Calculated properties

amorphous InGaZnO4 surface with 6.9 OH groups per nm², band of the Hf-O stretch of OH bonded to Hf and In (mixed with the bend of OH bonded to Ga and In; one mode per cell) at the reacting site before the step O-H* + O-HfCl3* → (O)2HfCl2* + HCl (earlier: HfCl4 binds at O-H and loses Cl as HCl), 1.2 nm² cell by DFT (PBEsol) (remark: such values missed their lab check in r2SCAN+rVV10; one small patch, and a learned potential made the glass) -> harmonic frequency 525 cm^-1
α-cristobalite SiO2(101) surface with 4.9 single silanol groups per nm², band of the bend of CH bonded to two C (mixed with the rock of CH3 bonded to O; the 2nd highest in wavenumber of 8 such; 2 modes per cell) at the reacting site after the step O-H* + SiPh(OMe)3 → O-SiPh(OMe)2* + MeOH, 1.6 nm² cell by r2SCAN+rVV10 (remark: such values missed their lab check in r2SCAN+rVV10; the product may have lower forms) -> intensity-weighted mean harmonic frequency 1208 cm^-1
GaN, Si_{Ga}-Mg_{Ga}, charge 0, C1 symmetry, local vibrational mode: the highest of 9, mainly a stretch of N-Si by PBEsol at r2SCAN's lattice -> harmonic vibrational frequency 818 cm^-1
β-Si3N4(0001) with 6.0 NH2 and 6.0 NH per nm², band of the bend of NH bonded to two Si (the highest in wavenumber of 3 such; one mode per cell) at the reacting site after the step N-H* + HfI4 → N-HfI3* + HI, 1.5 nm² cell by rev-vdW-DF2 (remark: such values missed their lab check in r2SCAN+rVV10; the product may have lower forms) -> harmonic frequency 1245 cm^-1
otherwise H-terminated Si(110), band of the bend of SiH bonded to three Si (4 modes per cell) beside the reacting site before the step SiH3CH3(g) → SiH3* + CH3* (at two bonded surface atoms (bare Si and bare Si)), 1.3 nm² cell by rev-vdW-DF2 -> intensity-weighted mean harmonic frequency 607 cm^-1
wurtzite ZnO in P63mc, Al on Zn's site next to Na on Zn's site, charge 0, C1 symmetry, local vibrational mode: the 2nd highest of 7, mainly a stretch of O-Al by HSE06 at r2SCAN's lattice (remark: its lab check passed, but had no case like this) -> harmonic vibrational frequency 695 cm^-1
hydroxylated monoclinic HfO2(-111), with 2.3 terminal OH and 2.3 bridging OH per nm², band of the Si-O stretch of O bonded to three Hf and Si (mixed with the bend of OH bonded to two Hf; 2 modes per cell) at the reacting site after the step O-H* + Si2Cl6 → O-Si(SiCl3)Cl2* + HCl (SiCl3 = trichlorosilyl), 1.3 nm² cell by DFT (PBEsol) (remark: such values missed their lab check in r2SCAN+rVV10; the product may have lower forms) -> intensity-weighted mean harmonic frequency 699 cm^-1
uncovered (110) face of molybdenum, band of the skeletal bend at CH bonded to two C and two Mo (mixed with the skeletal bend at C bonded to two C and two Mo; the higher in wavenumber of 2 such; one mode per cell) at the reacting site after the step C5H5* → C5H4* + H* (earlier: Cp is adsorbed alone), 1.1 nm² cell by rev-vdW-DF2 (remark: such values missed their lab check in r2SCAN+rVV10; the product may have lower forms) -> harmonic frequency 611 cm^-1
4H-SiC, C_{i}-Mg_{Si}, 4H polytype, charge +1, Cs symmetry, local vibrational mode: the highest of 8, shared by the defect's Mg and C by HSE06 at r2SCAN's lattice -> harmonic vibrational frequency 1067 cm^-1
uncovered (0001) face of ruthenium, band of the C-H stretch of CH3 bonded to N (the 4th highest in wavenumber of 7 such; 5 modes per cell) at the reacting site after the step Ta(NMe2)5 → Ta(NMe2)4* + NMe2*, 1.0 nm² cell by rev-vdW-DF2 (remark: such values missed their lab check in r2SCAN+rVV10; the product may have lower forms) -> intensity-weighted mean harmonic frequency 2879 cm^-1
GaAs, O_{As}-Ga_{As}, charge +1, C1 symmetry, local vibrational mode: the 2nd highest of 2 by RPBE at r2SCAN's lattice (remark: the ground state's spin is unsure; the cell may be too small) -> harmonic wavenumber for a supercell of 64 lattice sites with single-k-point sampling 386 cm^-1
bare buckled-dimer Ge(100)-p(2×2) surface, band of the wag of CH2 bonded to C and N (mixed with the umbrella of CH3 bonded to C; 4 modes per cell) at the reacting site after the step Hf(NEtMe)4 → Hf(NEtMe)3* + NEtMe*, 1.3 nm² cell by r2SCAN+rVV10 (remark: the product may have lower forms) -> intensity-weighted mean harmonic frequency 1372 cm^-1
(001) facet of monoclinic ZrO2 hydroxylated to 7.5 bridging OH sites per nm², band of the O-H stretch of OH bonded to two Zr (4 modes per cell) at the reacting site before the step O-H* + HfCl4 → O-HfCl3* + HCl, 1.1 nm² cell by DFT (PBEsol) (remark: such values missed their lab check in r2SCAN+rVV10) -> intensity-weighted mean harmonic frequency 3700 cm^-1